{"compound": "Rb2Al2Se3S", "space_group": "C2/c, No. 15", "method": "HSEsol", "volume [Å³ per atom]": 28.1}